Te on S's site in Cd5TeS4 [I-4m2] (site 4f at 0 0.5 0.64, in the growth that favours it most) was studied in r2SCAN+rVV10 with HSE06 band edges, where its defect formation energy ΔHD,q (q = 0, EF = EV) equals 0.11 eV.